According to r2SCAN-L, neutral C in an interstitial position in Mg3AgCu2 (No. 123) (24-atom cell, chemical potentials of the pure elements) (remark: doubtful: it includes the strain energy of another functional's geometry) has an E_form of 1.59 eV.